DFT results

We ran r²SCAN on Pd6Ag2BP (space group R-3) and found that its states at the Fermi level per eV per atom of its element (Pd 4d) is 0.19, its states at the Fermi level per eV per atom of its element (Ag 4d) is 0.033, its states at the Fermi level per eV per atom of its element (B 2p) is 0.21 and its states at the Fermi level per eV per atom of its element (P 3p) is 0.35. When Cu2Ag5 (space group I4/mmm) is calculated with r²SCAN, the states at the Fermi level per eV per atom of its element (Cu 3d) is 0.080 and the states at the Fermi level per eV per atom of its element (Ag 4d) is 0.042. When BaCoRuAs2 (space group I-4m2) is calculated with r²SCAN, the states at the Fermi level per eV per atom of its element (Ba 5d) is 0.49, the states at the Fermi level per eV per atom of its element (Co 3d) is 0.55, the states at the Fermi level per eV per atom of its element (Ru 4d) is 0.47, the states at the Fermi level per eV per atom of its element (As 4s) is 0.021 and the states at the Fermi level per eV per atom of its element (As 4p) is 0.21. We ran r²SCAN on PdCuAl2 (space group P4/mmm) and found that its states at the Fermi level per eV per atom of its element (Pd 4d) is 0.12, its states at the Fermi level per eV per atom of its element (Cu 3d) is 0.058 and its states at the Fermi level per eV per atom of its element (Al 3p) is 0.21.